With LC-ωPBE-D3(BJ)/SMD//B3LYP-D4, we obtain for the aqueous oxidation of the Si-Si bond of SiF3-SiH2CH3 (a cluster model of carbon-doped silicon) by HO2⁻ (3 further explicit waters, etchant at 1 mol/L, an alternative to the lowest path found, multistep oxidation) (remark: this method missed its lab check; rough, as a constrained structure stands in for a saddle) an activation free energy at 25 °C (largest rise from the reactants or any earlier minimum) of 71.8 kJ mol⁻¹.
Calculations on the aqueous cleavage of the Si-C bond of SiF3-C≡CH (a cluster model of a low-k film, as made or after a plasma) by acid hydrolysis with H3O⁺ (3 additional explicit water molecules, 1 M etchant, associative mechanism) with PBE0-D3(BJ)/SMD//B3LYP-D4 (remark: this method missed its lab check; probably too high, as the hydronium must stay beside the bond) yield an activation free energy at 25 °C (largest rise from the reactants or any earlier minimum) of 117.8 kJ mol⁻¹ and a log10 of the Eyring rate constant per bond (s⁻¹) at 25 °C and 1 M etchant of -7.8.
With r²SCAN-D4/SMD//B3LYP-D4, we obtain for water-induced silicon–oxygen bond rupture in a cluster model of P2O5–SiO2 glass, SiF<sub>3</sub>-OPO(OH)<sub>2</sub>, in aqueous media (pure water, 3 explicit water molecules added, via the associative pathway) (remark: this method missed its lab check) an activation free energy at 25 °C (largest rise from the reactants or any earlier minimum) of 22.5 kJ mol⁻¹ and a common logarithm of the transition-state theory (TST) rate per bond per second in pure water at 25 °C of 8.9.
Calculations on aqueous silicon–hydrogen bond oxidation in the Si(SiH<sub>3</sub>)<sub>3</sub>–H cluster model of Si with H<sub>2</sub>O<sub>2</sub> as the oxidizer (1 further explicit water, etchant at 1 mol/L, an alternative to the lowest path found, one-step oxidation) with r²SCAN-D4/SMD//B3LYP-D4 (remark: this method missed its lab check; a closed shell was kept, though an open one is lower) yield an activation free energy at 25 °C (largest rise from the reactants or any earlier minimum) of 100.1 kJ mol⁻¹.
With PBE0-D3(BJ)/SMD//B3LYP-D4, we obtain for Si–Si scission by aqueous HF/H<sub>3</sub>O⁺ in SiH<sub>2</sub>F-SiH<sub>3</sub> (Si cluster model) (3 extra explicit H2O, preassociated etchant at 1 mol/L, alternative to the lowest path found, direct route, no adduct) (remark: this method missed its lab check) an activation free energy at 25 °C (largest rise from the reactants or any earlier minimum) of 122.3 kJ mol⁻¹.
With r²SCAN-D4/SMD//B3LYP-D4, we obtain for the HCl-mediated oxidation of the Ge-H linkage of cluster Ge(GeH<sub>3</sub>)<sub>3</sub>-H (Ge model) by H<sub>2</sub>O<sub>2</sub> in H2O (microsolvated by 3 additional waters, 1 M etchant with its components preassociated, oxidation in a single step) (remark: this method missed its lab check; ωB97M-V's barriers for Ge and SiGe are far above those from measured etch rates) an activation free energy at 25 °C (largest rise from the reactants or any earlier minimum) of 73.0 kJ mol⁻¹ and a log10 of the Eyring rate constant per bond (s⁻¹) at 25 °C and 1 M preassociated etchant of 0.0.
Calculations on the wet-etch step in which aqueous H<sub>3</sub>PO<sub>4</sub> breaks the Sn-O bond of Sn(OH)<sub>3</sub>-OGa(OH)<sub>2</sub>(H<sub>2</sub>O) (cluster model of an IGZO- or ITO-type oxide of In, Ga, Zn or Sn) (3 added explicit waters, c(etchant) = 1 mol/L, via initial addition of the new group to the metal) with LC-ωPBE-D3(BJ)/SMD//B3LYP-D4 (remark: this method missed its lab check; a lower path may exist; the metal has fewer neighbors than in many solids, so may react far more easily than its film; the metal may hold too few waters; ωB97M-V's barriers on metals are below measured ones; forms with a further bridge, which can be much lower, were left out) yield an activation free energy at 25 °C (largest rise from the reactants or any earlier minimum) of 67.0 kJ mol⁻¹ and a log10 of the Eyring rate constant per bond (s⁻¹) at 25 °C and 1 M etchant of 1.1.
With r²SCAN-D4/SMD//B3LYP-D4, we obtain for the aqueous cleavage of the Al-O bond of AlCl2(H2O)-OAl(OH)2(H2O) (a cluster model of Al2O3) by H3PO4 (3 further explicit waters, etchant at 1 mol/L, a path on which the metal first binds the new group) (remark: this method missed its lab check; the metal has fewer neighbors than in many solids, so may react far more easily than its film; the metal may hold too few waters; ωB97M-V's barriers on metals are below measured ones; forms with a further bridge, which can be much lower, were left out) an activation free energy at 25 °C (largest rise from the reactants or any earlier minimum) of 31.9 kJ mol⁻¹ and a log10 of the Eyring rate constant per bond (s⁻¹) at 25 °C and 1 M etchant of 7.2.